First-principles data

* VFeBe4 (P-3m1): DFT (r2SCAN) ρ 4.30 g/cm³, energy relative to the most stable decomposition products 17 meV/atom, atomization energy per atom 4.33 eV per atom, DOS at EF 0.24 per eV per atom
* CoRhO4 (cobalt rhodium oxide) (No. 43): DFT (r2SCAN) ρ 6.63 g/cm³, energy relative to the most stable decomposition products 15 meV/atom, atomization energy per atom 4.61 eV per atom, DOS at EF 0.28 per eV per atom
* K2Ba4Nb2O9(O2) (P1), no spin: DFT (r2SCAN) ρ 4.99 g/cm³, atomization energy per atom 5.57 eV per atom
* Gd5Mg2Ag10Cd3 (I4/mmm): DFT (r2SCAN) ρ 8.71 g/cm³, energy relative to the most stable decomposition products 14 meV/atom, atomization energy per atom 3.03 eV per atom, DOS at EF 0.57 per eV per atom
* ThMnSi (thorium manganese silicide) (No. 129): DFT (r2SCAN) ρ 8.40 g/cm³, atomization energy per atom 5.17 eV per atom, DOS at EF 0.427 per eV per atom
* NdSmO3 (neodymium samarium oxide) (No. 8): DFT (r2SCAN) ρ 7.38 g/cm³, energy relative to the most stable decomposition products 6 meV/atom
* CrIr3B (chromium iridium boride) (No. 194): DFT (r2SCAN) ρ 16.52 g/cm³, atomization energy per atom 6.22 eV per atom, DOS at EF 0.93 per eV per atom
* Ba3MoTc2O9 (barium molybdenum technetium oxide) (No. 123): r2SCAN+U ρ 7.06 g/cm³, energy relative to the most stable decomposition products 8 meV/atom
* Ta5WC3 (tantalum tungsten carbide) (No. 157): DFT-PBE ρ 15.13 g/cm³, energy relative to the most stable decomposition products 32 meV/atom, atomization energy per atom 8.59 eV per atom, DOS at EF 0.36 per eV per atom
* LiMnWCl6 (lithium manganese tungsten chloride) (No. 146): r2SCAN+U ρ 3.69 g/cm³
* NaCa2GdS4 (sodium calcium gadolinium sulfide) (No. 139): DFT (r2SCAN) ρ 3.53 g/cm³, energy relative to the most stable decomposition products 13 meV/atom, atomization energy per atom 4.90 eV per atom
* intermetallic Ti3Cu (No. 223): DFT-PBE ρ 5.51 g/cm³, energy relative to the most stable decomposition products 29 meV/atom, atomization energy per atom 4.91 eV per atom, DOS at EF 1.27 per eV per atom
* orthorhombic distrontium silicide: DFT-PBE ρ 3.36 g/cm³, energy relative to the most stable decomposition products -17 meV/atom, atomization energy per atom 2.97 eV per atom
* intermetallic Ni2TiSn (No. 225): DFT-PBEsol ρ 8.56 g/cm³, DOS at EF 0.62 per eV per atom; vs expt.: density = 8.35 g/cm³ (AlCu2Mn type, powder, X-ray density)
* alpha-manganese sulfate: r2SCAN+U ρ 3.44 g/cm³, energy relative to the most stable decomposition products -140 meV/atom; vs expt.: density = 3.47 g/cm³ (α, X-ray density, from lattice constants)
* KMnFeF6 (potassium manganese iron fluoride) (No. 216): DFT-PBE ρ 3.27 g/cm³, energy relative to the most stable decomposition products -15 meV/atom, atomization energy per atom 4.29 eV per atom